Calculated properties

* MnFe6Co (Pmm2): PET-OMat-S (machine-learned potential) lowest zone-center optical phonon frequency (negative if imaginary) 110.5 cm⁻¹
* Ni$_5$Si (Cmmm): PET-OMat-S (machine-learned potential) lowest zone-center optical phonon frequency (negative if imaginary) 175.7 cm⁻¹
* Nb$_4$W$_2$CoCu (R$\bar{3}$m): SevenNet-0 (machine-learned potential) lowest zone-center optical phonon frequency (negative if imaginary) 28.17 cm⁻¹
* CrFe$_2$Ru (I$\bar{4}$m2): PET-OMat-S (machine-learned potential) lowest zone-center optical phonon frequency (negative if imaginary) 167.7 cm⁻¹
* CdYCu$_4$ (F$\bar{4}$3m): PET-MAD-S 1.6 (machine-learned potential) lowest zone-center optical phonon frequency (negative if imaginary) 114.6 cm⁻¹
* MnFe$_3$ (P6$_3$/mmc): DFT (r2SCAN) (remark: doubtful) lowest zone-center optical phonon frequency (negative if imaginary) 51.78 cm⁻¹
* PdCu$_2$Li$_2$ (R$\bar{3}$m): PET-OMat-S (machine-learned potential) lowest zone-center optical phonon frequency (negative if imaginary) 103.1 cm⁻¹
* CS$_{14}$ (R$\bar{3}$m), at 0.5 GPa: rVV10 lowest zone-center optical phonon frequency (negative if imaginary) 35.99 cm⁻¹
* Pb4Hg2Se5Te (P-3m1): PET-OMat-S (machine-learned potential) lowest zone-center optical phonon frequency (negative if imaginary) -47.32 cm⁻¹
* Cs$_2$PbF$_2$Br$_2$Cl$_2$ (Fmmm): PET-MAD-S 1.6 (machine-learned potential) lowest zone-center optical phonon frequency (negative if imaginary) -38.51 cm⁻¹
* VNi (P4/mmm): PET-OMat-S (machine-learned potential) lowest zone-center optical phonon frequency (negative if imaginary) 202.2 cm⁻¹
* AgSc$_2$AsSe$_2$ (I$\bar{4}$m2): WC lowest zone-center optical phonon frequency (negative if imaginary) 12.15 cm⁻¹
* AuNi<sub>2</sub>Te<sub>6</sub> (P-31m): DFT-PBEsol lowest zone-center optical phonon frequency (negative if imaginary) 62.79 cm⁻¹
* MnFe$_4$Co$_2$Pt (I4/mmm): DFT (r2SCAN) lowest zone-center optical phonon frequency (negative if imaginary) 120.8 cm⁻¹
* Os$_4$Ni$_5$ (I4/mmm): DFT-PBEsol lowest zone-center optical phonon frequency (negative if imaginary) 113.6 cm⁻¹
* RaPbCl$_6$ (R$\bar{3}$): PET-MAD-S 1.6 (machine-learned potential) lowest zone-center optical phonon frequency (negative if imaginary) 25.29 cm⁻¹